PtPd3Ni4 (space group I4/mmm), (100) surface, 5.7 Å film by r2SCAN => surface energy 1.99 J/m²
intermetallic Pt₃Pd₂Zn₄ (space group P3̄m1, trigonal), (112̄0)-oriented surface, 6.4 Å thick layer by BLYP (remark: doubtful: it includes the strain energy of another functional's geometry) => surface energy 0.92 J/m²
rubidium scandium oxide RbScO₂ (space group I4̄2d, tetragonal), (1 1 0)-oriented surface, 10.5 Å thick layer by r2SCAN+D3(BJ) => surface energy 1.18 J/m²
vanadium aluminum fluoride VAlF₅ (space group Immm, orthorhombic), (0 0 1)-oriented surface, 11.3 Å thick layer by r2SCAN+D3(BJ)-ATM (remark: doubtful: it includes the strain energy of another functional's geometry) => surface energy 1.14 J/m²
rubidium zinc indium arsenide RbZnInAs₂ (space group C2/m, monoclinic), (1 0 0)-oriented surface, 20.2 Å thick layer by r2SCAN => surface energy 0.42 J/m²
PrCo2B2 (space group I4/mmm), (101) surface, 9.9 Å film by PET-OMat-S (machine-learned potential) => surface energy 2.07 J/m²
Sc2Pd2Ga (space group Immm), (100) surface, 8.5 Å film by PBEsol => surface energy 1.62 J/m²
CrB-type zirconium monosilicide, (1 0 0)-oriented surface, 5.6 Å thick layer by TM (remark: doubtful: it includes the strain energy of another functional's geometry) => surface energy 2.64 J/m²
Ti₂N (dititanium nitride) (space group P3̄1m, trigonal), (101̄0)-oriented surface, 11.8 Å thick layer by r2SCAN+D3(BJ) => surface energy 2.93 J/m²
BaReF6 (space group R-3m), (11-20) surface, 7.5 Å film by HSE06 => surface energy 0.18 J/m²
BaGaSnH (space group P3m1), (11-20) surface, 11.3 Å film by MS-B86bl (remark: doubtful: it includes the strain energy of another functional's geometry) => surface energy 0.59 J/m²
tetragonal yttrium dicarbide (space group I4/mmm, tetragonal), (0 0 1)-oriented surface, 6.1 Å thick layer by PBEsol => surface energy 1.14 J/m²
InGa2Sn (space group P4/nmm), (101) surface, 4.1 Å film by HSE06 (remark: doubtful: it includes the strain energy of another functional's geometry) => surface energy 0.35 J/m²
intermetallic Sc₄Rh₂CoPd (space group R3̄m, rhombohedral), (101̄0)-oriented surface, 3.9 Å thick layer by HISS (remark: doubtful: it includes the strain energy of another functional's geometry) => surface energy 1.83 J/m²
intermetallic Ti₆VRh₅ (space group Cmmm, orthorhombic), (0 1 0)-oriented surface, 6.4 Å thick layer by MACE-MPA-0 (machine-learned potential) => surface energy 1.86 J/m²
TiTa2C2 (space group C2/c), (110) surface, 17.7 Å film by r2SCAN => surface energy 3.47 J/m²